Simulation summary

Calculations on the reaction SiBr3N(CH3)2* → SiBr2N(CH3)2* + Br* on C54-TiSi2(111) with non-spin-polarized r²SCAN+rVV10//rev-vdW-DF2 (remark: the same calculation in rev-vdW-DF2 missed its lab check; these minima needn't be the lowest) yield a forward energy barrier measured from the nearest reactant-side minimum along the reaction path of 0.610 eV and a barrier of the reverse reaction from the nearest minimum on the product side of the transition state of 1.041 eV.
Calculations on the reaction H2O* → OH* + H* on Cu(111) with non-spin-polarized r²SCAN+rVV10//rev-vdW-DF2 (remark: the same calculation in rev-vdW-DF2 missed its lab check; these minima needn't be the lowest) yield a forward energy barrier measured from the nearest reactant-side minimum along the reaction path of 1.175 eV and a barrier of the reverse reaction from the nearest minimum on the product side of the transition state of 1.312 eV.
With non-spin-polarized r²SCAN+rVV10//rev-vdW-DF2, we obtain for the reaction AlI3* → AlI2* + I* on IrAl(110) (remark: the same calculation in rev-vdW-DF2 missed its lab check; these minima needn't be the lowest) a forward energy barrier measured from the nearest reactant-side minimum along the reaction path of 0.009 eV and a barrier of the reverse reaction from the nearest minimum on the product side of the transition state of 0.112 eV.
With non-spin-polarized r²SCAN+rVV10//rev-vdW-DF2 in VASP, we obtain for the reaction AlH2(EtCp)* → AlH(EtCp)* + H* on CoAl(110) (remark: the same calculation in rev-vdW-DF2 missed its lab check; these minima needn't be the lowest) a forward energy barrier measured from the nearest reactant-side minimum along the reaction path of 0.055 eV and a barrier of the reverse reaction from the nearest minimum on the product side of the transition state of 0.055 eV.